Computed values

formula & space group & case & method & remark & result \\
\hline
GaGeP & P3m1 & - & PBEsol0 & - & computed band gap 2.1 eV \\
orthorhombic RuNO2F6 & Cmmm, orthorhombic & - & HSE06+D3(BJ) & doubtful & directionally averaged hole effective mass (harmonic mean) 5.422 m_0 \\
monoclinic HgSbP & Cm, monoclinic & [010] axis strained uniaxially by -1.6% & rVV10 & - & volume 29 Å³/atom \\
monoclinic MgCu2In2S5 & Cm, monoclinic & +4.5% (010) biaxial strain & DFT-r2SCAN & without LO-TO splitting & top zone-centre optical mode 347 cm^-1 \\
monoclinic Sr2CP2BrI & Cm, monoclinic & - & evGW@r2SCAN & - & computed minimum direct band gap 3.588 eV \\
tetragonal AlGa2PBi2 & I-4m2, tetragonal & - & DFT-PBEsol & - & volume 27 Å³/atom \\
orthorhombic V2W & Fmmm, orthorhombic & - & LAK & - & DOS within ~0.4 eV of E_F 1.152 states/eV per atom \\
NbRuMo2 & F-43m & - & mBEEF & - & volume 15 Å³/atom \\